* CsK2VBr8 (P2/m): r²SCAN+rVV10 mean Bader basin volume (Cs) 38.2 Å³, mean Bader basin volume (K) 20.2 Å³, mean Bader basin volume (V) 9.5 Å³, mean Bader basin volume (Br) 35.4 Å³
* Au2Cu2Ni (C2/m): r2SCAN meta-GGA mean Bader basin volume (Ni) 11.3 Å³, mean Bader basin volume (Cu) 11.2 Å³, mean Bader basin volume (Au) 17.6 Å³